DFT results

Sc4FeAl3 in P4/mmm was studied in r²SCAN (remark: the magnetic order is undecided), where its magnetic moment equals 0.00 μB/atom.
Na2Sr(SO4)2 in R-3m was studied in r²SCAN, where its magnetic moment equals 0.00 μB/atom.
monoclinic Ca2TeO5 in C2/c was studied in r²SCAN, where its magnetic moment equals 0.00 μB/atom.
Sr2BN2F in Pnma was studied in r²SCAN, where its magnetic moment equals 0.00 μB/atom.
monoclinic Ba3Si2As4 in C2/c was studied in r²SCAN+rVV10, where its magnetic moment equals 0.00 μB/atom.
monoclinic Sr2ScRuO6 in C2/m was studied in HSE, where its magnetic moment equals 0.00 μB/atom.
Within r²SCAN+rVV10, orthorhombic Ca2BiF in Cmcm is found to have a magnetic moment of 0.00 μB/atom.
monoclinic NaRh(SO4)2 in C2/m was studied in r²SCAN+rVV10, where its magnetic moment equals 0.00 μB/atom.
Sc2Ni3Ge4 in Cmce was studied in r²SCAN, where its magnetic moment equals 0.00 μB/atom.
Within HSE, monoclinic RbCr3O8 in C2/m is found to have a magnetic moment of 0.00 μB/atom.
Within r²SCAN, cubic NaCa7 in Fm-3m is found to have a magnetic moment of 0.00 μB/atom.
CuTaF6 in P42/mcm was studied in r²SCAN+rVV10, where its magnetic moment equals 0.00 μB/atom.
AgSc5S8 in F-43m was studied in r²SCAN, where its magnetic moment equals 0.00 μB/atom.
rhombohedral Ca2NCl in R-3m was studied in r²SCAN+rVV10, where its magnetic moment equals 0.00 μB/atom.
Within r²SCAN, Er3Fe2Si3 in Cmcm (remark: 4f moments left out) is found to have a magnetic moment of 0.00 μB/atom.
rhombohedral AlGeS in R-3m was studied in r²SCAN, where its magnetic moment equals 0.00 μB/atom.
Within r²SCAN, Sc4Se3S in Cmmm is found to have a magnetic moment of 0.00 μB/atom.
Bi2MnTe4 in R-3m was studied in r²SCAN+rVV10, where its magnetic moment equals 0.00 μB/atom.
cubic In2V2O7 in Fd-3m was studied in r²SCAN+U, where its magnetic moment equals 0.18 μB/atom.
monoclinic Ti6GaC3 in P2_1/m was studied in r²SCAN (remark: the magnetic order is undecided), where its magnetic moment equals 0.04 μB/atom.
NbV3O8 in Cmmm was studied in HSE (remark: the magnetic order is undecided), where its magnetic moment equals 0.33 μB/atom.
Within r²SCAN+U, rhombohedral Mn2Fe3W(PO4)6 in R3 is found to have a magnetic moment of 0.11 μB/atom.
chalcopyrite ZnSiSb2 was studied in HSE06+D3, where its magnetic moment equals 0.00 μB/atom.
Sr3Ni3Ga4 in C2/m was studied in r²SCAN, where its magnetic moment equals 0.00 μB/atom.
orthorhombic Zr3As2 in Pnma was studied in r²SCAN, where its magnetic moment equals 0.00 μB/atom.
wurtzite CdO in P63mc was studied in HSE, where its magnetic moment equals 0.00 μB/atom.
Within HSE, orthorhombic Cu2VO5 in Pnnm (remark: the magnetic order is undecided) is found to have a magnetic moment of 0.00 μB/atom.
Within r²SCAN, η-Mo3Ni3C (remark: the magnetic order is undecided) is found to have a magnetic moment of 0.10 μB/atom.
Within r²SCANh, tetragonal Mg2VO4 in I4_1/amd (remark: the magnetic order is undecided) is found to have a magnetic moment of 0.14 μB/atom.
BaThSb2 in R-3m was studied in r²SCAN, where its magnetic moment equals 0.00 μB/atom.
Within SCAN, reidite (ZrSiO4) in I41/a is found to have a magnetic moment of 0.00 μB/atom.
orthorhombic TiFe6Al6 in Immm was studied in r²SCAN, where its magnetic moment equals 0.92 μB/atom.